First-principles data

[PBEsol on r²SCAN geometries] K at an W site in a-WSi₂, site average (remark: not checked against measurements; a learned potential made the glass; only 2 sites gave a value; sites were chosen for an easy hop of the host's atom): jump barrier into an adjacent tungsten vacancy = 1.44 eV
[LAK on r²SCAN geometries] non-crystalline Ga-Zn oxide of metal composition Ga:Zn = 1:5, Zn atom (bonded to 4 O; 2.82 Å from the defect) at an O vacancy (charge 0; the missing O was bonded to 1 Ga and 3 Zn; nearest metals Ga at 1.5 Å, Zn at 1.6 Å, Zn at 2.7 Å, Zn at 2.8 Å and Zn at 3.1 Å) (remark: such values missed their lab check; a learned potential made the glass): ⁶⁷Zn NQCC (C_Q) = -28.0 MHz
[DFT-r2SCAN] Nb₃Al (Pm-3n, cubic), freestanding nanowire (growth direction [111], diameter 0.45 nm), 8 atoms per unit cell, composition Al₂Nb₆ (remark: not checked against measurements; partly reconstructed from the ideal cut; magnetic here, unlike the bulk, perhaps spuriously): formation energy per atom relative to the parent bulk crystal at 0 K = 2.320 eV atom⁻¹, excess energy per unit nominal surface area at 0 K = 2.35 J m-2
[harmonic transition-state theory on optB88-vdW//rev-vdW-DF2] reaction Rh(EtCp)(chd)* → Rh(cyclo[CH2CHCHCHCHCH])(EtCp)* + H* on Rh(111), chd: 1,3-cyclohexadiene (remark: the same calculation in rev-vdW-DF2 missed its lab check on barriers; an adsorbate's ring lies on the surface, and has nearly left its metal): log10 of the backward rate constant in site⁻¹ s⁻¹ at 300 °C and unit coverages = -11.7
[DD-PBE0] a-In-Ga-Zn-O (In:Ga:Zn = 4:2:3) containing an F_i defect, site where it relaxes to a fluoride ion in the -1 charge state, d(F–Zn) = 2.05 Å, d(F–In) = 2.19, 2.31 Å, E_F = E_C, μ_F = ½E(F₂) (remark: a learned potential made the glass; not checked against measurements; one site in one model; includes a lasting rearrangement of the glass): defect formation energy, q = -1 = -4.28 eV
[RPBE] diffusion of S along the Ir(111)–α-Al₂O₃(0001) coincidence boundary, Al₂O₃ being Al-terminated, 3:1 coincidence cell, rotation angle 30°, Al₂O₃ strained by -1.1% and -1.1% (remark: the same calculation in r2SCAN missed its lab check; an idealized interface; the cell's two interfaces act on each other across the thin layer): sum of migration energy along [-101] and any defect formation energy = 1.99 eV, sum of migration energy along [1-21] and any defect formation energy = 1.99 eV, change in diffusion activation energy from bulk to boundary (direction of lowest activation energy) = -0.63 eV, lowest grain-boundary diffusion activation energy relative to bulk, including the segregation energy = -2.03 eV
[r²SCAN+rVV10] Ru(0001), with a quarter layer of O in hcp hollows (2×2), band of the antisymmetric deformation of CH3 bonded to Pt (4 modes per cell) at the reacting site after the step Pt(MeCp)Me3 → Pt(MeCp)Me2* + Me*, 1.0 nm² cell (remark: such values missed their lab check in r2SCAN+rVV10; the product may have lower forms): ω_harm (intensity-weighted mean) = 1444 cm^-1, harmonic band position after H → D exchange = 1046 cm^-1
[r²SCAN on HSE06 geometries] theta-Al₂O₃, nearest-neighbor Mg_Al–Mg_Al pair, charge 0, spin 1, on the Al site with 6 O at a mean 1.93 Å and the Al site with 6 O at a mean 1.93 Å, about Ci symmetry, nucleus: Mg with 6 O at 1.96 to 2.13 Å, part of the defect, 2.13 Å from the atom with the most spin, mean of 2 alike (remark: the sign means little, as η is near 1): magnesium-25 quadrupole coupling constant eQV_zz/h = 7.67 MHz